formula  system  functional  remark  principal ¹⁷⁷Hf hyperfine value (smallest in size) [MHz]  principal ¹⁷⁷Hf hyperfine value (middle in size) [MHz]  principal ¹⁷⁷Hf hyperfine value (largest in size) [MHz]
monoclinic hafnium(IV) oxide  Ca–S defect pair (Ca(Hf)–S(O)), charge -1, spin 1/2, on the O site with 3 Hf at a mean 2.08 Å, about C1 symmetry, nucleus: Hf with 7 O at 2.05 to 2.25 Å and 1 S at 2.75 Å, 2.75 Å from the atom with the most spin  DFT-HSE06  this charge is never the stable one; the isotropic part lacks core polarization  -10.5  -11.1  -11.7